- Al adatom on Al/Pt-terminated fluorite PtAl2(110), non-reconstructed surface: r2SCAN + transition-state theory with r2SCAN vibrations (remark: this method missed its lab check on pure metals' adatoms; this ideal face wouldn't be stable in equilibrium) log10 of the defect diffusion coefficient along [1̄10] in cm²/s at 300 °C -9.3
- gas-phase reaction AlMe2(OtBu) → AlMe2 + OtBu: a collision-limit estimate on r2SCAN-D4//PBE0-D3(BJ) (remark: not checked against measurements) log₁₀ of the upper-bound high-pressure-limit rate coefficient in s⁻¹ at 200 °C -32.3, log₁₀ of the upper-bound high-pressure-limit rate coefficient in s⁻¹ at 300 °C -23.3, log₁₀ of the upper-bound high-pressure-limit rate coefficient in s⁻¹ at 400 °C -17.0
- gas-phase reaction Si(vinyl)F3 → SiF3 + vinyl: r2SCAN-D4//PBE0-D3(BJ) (remark: not checked against measurements) bond strength as the dissociation enthalpy at T = 298 K 418.8 kJ/mol
- the aqueous cleavage of the Ge-H bond of Ge(SiH3)F2-H (a cluster model of SiGe) by HF, 3 further explicit waters, etchant at 1 mol/L, associative path: ωB97M-V/C-PCM//B3LYP-D4 (remark: this method missed its lab check; ωB97M-V's barriers for Ge and SiGe are far above those from measured etch rates) Gibbs free energy barrier at 25 °C (largest rise from the reactants or any preceding minimum) 119.8 kJ/mol, log10(k_Eyring/s⁻¹) per bond at 25 °C with 1 mol/L etchant -8.2
- amorphous InGaZnO_x (In/Ga/Zn molar ratio 4/2/3), O atom (bonded to 2 In and 2 Zn at 1.93 to 2.24 Å), defect-free quenched configuration #2: r2SCAN with semicore states (remark: such values missed their lab check; a learned potential made the glass; the sign means little, as η is near 1) nuclear quadrupole coupling constant C_Q of ¹⁷O -2.08 MHz
- amorphous InGaZnO_x (In/Ga/Zn molar ratio 1/3/2), O atom (bonded to 2 In and 1 Ga; 2.79 Å from the defect) at an O vacancy holding two H (charge +2; as one H on metal and a hydroxyl; the missing O was bonded to 1 In, 1 Ga and 2 Zn; nearest metals Ga at 1.7 Å, Zn at 2.1 Å, Zn at 2.3 Å, In at 2.8 Å and Ga at 3.5 Å): DFT (r2SCAN) (remark: such values missed their lab check; a learned potential made the glass) nuclear quadrupole coupling constant C_Q of ¹⁷O 5.37 MHz, electric-field-gradient (EFG) asymmetry η 0.20
- amorphous InGaZnO_x (In/Ga/Zn molar ratio 2/3/1), Zn atom (bonded to 3 O; to 4 O without the defect; 2.47 Å from the defect) at an O vacancy holding two H (charge +2; as one H on metal and a hydroxyl; the missing O was bonded to 2 In, 1 Ga and 1 Zn; nearest metals Ga at 1.8 Å, In at 2.2 Å, Zn at 2.5 Å, In at 2.5 Å and In at 3.6 Å): DFT (r2SCAN) (remark: such values missed their lab check; a learned potential made the glass) electric quadrupole interaction constant C_Q(⁶⁷Zn) 48.6 MHz, electric-field-gradient (EFG) asymmetry η 0.44
- Ga₂O₃ (amorphous), H atom (neighbours Ga at 1.59 Å (which has 3 O), Ga at 1.93 Å (4 O); nearest O at 2.26 and 2.42 Å) at an O vacancy holding one H (charge -1; as H on metal; the missing O was bonded to 3 Ga; nearest metals Ga at 1.3 Å, Ga at 1.8 Å, Ga at 2.5 Å, Ga at 3.0 Å and Ga at 3.1 Å): LAK on r2SCAN geometries (remark: such values missed their lab check, which had only other elements; a learned potential made the glass; metals trap two of the electrons, and in HSE06 such forms are almost never as stable as charge +1) nuclear quadrupole coupling constant C_Q of ²H 0.074 MHz, electric-field-gradient (EFG) asymmetry η 0.27
- HfZrO4 in Pc, N on O's site, an ordered alloy, in its lowest form at each charge: DD-r2SCAN (remark: not checked against measurements) relaxation volume in charge state +2 with the Fermi level at the valence band maximum 6.2 Å³, relaxation volume in charge state +2 with the Fermi level at the conduction band minimum 10.5 Å³
- pair of neutral Zr and Ba atoms in vacuum, pair energy minus the sum of the isolated-atom energies, lowest state found: scalar-relativistic MP2 (remark: not checked against measurements) energy relative to the separated atoms at R = 0.35 Å 8519.8 eV, energy relative to the separated atoms at R = 0.4 Å 5855.7 eV, energy relative to the separated atoms at R = 0.45 Å 4213.0 eV, energy relative to the separated atoms at R = 0.5 Å 3132.8 eV, energy relative to the separated atoms at R = 0.6 Å 1800.7 eV, energy relative to the separated atoms at R = 0.7 Å 1050.5 eV
- a-GaZnO (Ga:Zn = 1:1), Ga atom (neighbours O at 1.77, 1.80 and 1.81 Å; nearest metal Zn at 2.93 Å; 2.48 Å from the defect) at an O vacancy (charge +2; the missing O was bonded to 1 Ga and 3 Zn; nearest metals Ga at 2.5 Å, Zn at 2.6 Å, Zn at 2.7 Å, Zn at 2.8 Å and Ga at 3.6 Å): r2SCAN ΔSCF (remark: not checked against measurements; a learned potential made the glass; includes a lasting rearrangement of the glass; without the cell's charged background, about 0.2 eV higher per unit of positive charge) Ga 2p BE shift vs. mean Ga BE of the defect-free film 0.99 eV
- 4H-carborundum in P6₃mc, V_Si-Cl_C, 4H polytype, charge -1, on the Si site with 4 C at 1.88 to 1.89 Å and the C site with 4 Si at 1.88 to 1.90 Å, atom: Si with 3 C at 1.82 to 1.84 Å and 1 Cl at 2.26 Å, 2.3 Å from the defect: DFT (r2SCAN) ground-state q_Bader(Si) 2.69 e